{"formula": "RbKSe", "sg": "F-43m", "xc": "r²SCAN+rVV10", "D_calc [g/cm3]": 2.83, "energy of cohesion [eV atom⁻¹]": 2.75}
{"formula": "Cs2NaBP2", "sg": "Immm", "xc": "r²SCAN", "D_calc [g/cm3]": 3.01, "signed distance to the hull of all other phases (positive above) [meV atom⁻¹]": 69, "energy of cohesion [eV atom⁻¹]": 3.05}
{"formula": "KNa2Bi3", "sg": "P4/mmm", "xc": "r²SCAN+rVV10", "D_calc [g/cm3]": 6.70, "signed distance to the hull of all other phases (positive above) [meV atom⁻¹]": 18, "energy of cohesion [eV atom⁻¹]": 2.20, "DOS at E_F [per eV per atom]": 0.32}
{"formula": "Pd2PtTl3", "sg": "P-3m1", "xc": "r²SCAN", "D_calc [g/cm3]": 14.64, "signed distance to the hull of all other phases (positive above) [meV atom⁻¹]": 141, "energy of cohesion [eV atom⁻¹]": 3.44, "DOS at E_F [per eV per atom]": 0.29}